Calculated properties

DFT (r2SCAN) predicts that Sc₂SbN (space group P4/nmm) has a states at Fermi level with spin-orbit coupling of 0.10 per eV per atom.

DFT (r2SCAN) gives SnGa₇In₂ (space group Cmmm) a states at Fermi level with spin-orbit coupling of 0.39 per eV per atom.

DFT (r2SCAN) predicts that SnPd₄Mn (space group C2/m) has a states at Fermi level with spin-orbit coupling of 0.34 per eV per atom.

DFT (r2SCAN) gives Sn₃Ni₂Sc (space group I4/mmm) a states at Fermi level with spin-orbit coupling of 0.49 per eV per atom.

DFT (r2SCAN) gives Y3RhIr2 (space group P4/mmm) a states at Fermi level with spin-orbit coupling of 0.28 per eV per atom and a cohesive energy with spin-orbit coupling of 5.90 eV/atom.

DFT (r2SCAN) predicts that Ca2Ni4SnGe3 (space group P-4m2) has a states at Fermi level with spin-orbit coupling of 0.51 per eV per atom.

r2SCAN+rVV10 predicts that IrY₅Te₄ (space group I4/mmm) has a states at Fermi level with spin-orbit coupling of 0.50 per eV per atom.

DFT (r2SCAN) gives Rh₅TaHf₂ (space group Pbam) a states at Fermi level with spin-orbit coupling of 0.32 per eV per atom and a cohesive energy with spin-orbit coupling of 6.59 eV/atom.

DFT (r2SCAN) predicts that Ta₄HfB₆ (space group Cmmm) has a states at Fermi level with spin-orbit coupling of 0.14 per eV per atom and a cohesive energy with spin-orbit coupling of 7.58 eV/atom.

DFT (r2SCAN) gives AuMgLaSi₂ (space group I4̄m2) a states at Fermi level with spin-orbit coupling of 0.28 per eV per atom.

DFT (r2SCAN) gives Sn₂Sc₆CN (space group P4/mmm) a states at Fermi level with spin-orbit coupling of 0.54 per eV per atom.

r2SCAN+rVV10 predicts that PdTlSe (space group C2/m) has a states at Fermi level with spin-orbit coupling of 0.15 per eV per atom.

DFT (r2SCAN) gives Ir2TaGa (space group I4/mmm) a states at Fermi level with spin-orbit coupling of 0.13 per eV per atom.

DFT (r2SCAN) predicts that In₂Pt₄Y₃ (space group C2/m) has a states at Fermi level with spin-orbit coupling of 0.52 per eV per atom.

DFT (r2SCAN) predicts that GaPt₂YGe (space group P4/nmm) has a states at Fermi level with spin-orbit coupling of 0.51 per eV per atom.

DFT (r2SCAN) predicts that Ga₃Ir₂Sc₃ (space group P6̄2m) has a states at Fermi level with spin-orbit coupling of 0.48 per eV per atom.

r2SCAN+rVV10 gives SnBiTe₂ (space group Cmcm) a states at Fermi level with spin-orbit coupling of 0.37 per eV per atom.

DFT (r2SCAN) gives GaAu₂Mg₈ (space group C2/m) a states at Fermi level with spin-orbit coupling of 0.30 per eV per atom.

r2SCAN+rVV10 predicts that Sn₃Ag₂YSe₆ (space group C2/m) has a states at Fermi level with spin-orbit coupling of 0.31 per eV per atom.

DFT (r2SCAN) predicts that Sn₃InPd₄Ca₂ (space group P4̄m2) has a states at Fermi level with spin-orbit coupling of 0.50 per eV per atom.

DFT (r2SCAN) predicts that BiNi₆Sc₁₂ (space group Im3̄) has a states at Fermi level with spin-orbit coupling of 1.05 per eV per atom.

r2SCAN+rVV10 gives Ba2N2At (space group C2/c) a states at Fermi level with spin-orbit coupling of 0.33 per eV per atom.

DFT (r2SCAN) predicts that Ga₂Zn₂Au₂Ca (space group R3̄m) has a states at Fermi level with spin-orbit coupling of 0.31 per eV per atom.

DFT (r2SCAN) gives Ir₃RhSc₄ (space group I4/mmm) a states at Fermi level with spin-orbit coupling of 0.22 per eV per atom and a cohesive energy with spin-orbit coupling of 6.16 eV/atom.